First-principles data

* Ru(10-10) at a terrace loading of 1.1 Cl/nm², etch step *RuO2Cl + *Cl → RuO2Cl2(g) (the Ru is an adatom, and takes Cl from the terrace), 0.92 nm² cell: r2SCAN+rVV10 (remark: r2SCAN+rVV10's magnetism here may be an artefact) Bader atomic charge of the reacting chlorine atom in the transition-state structure -0.49 e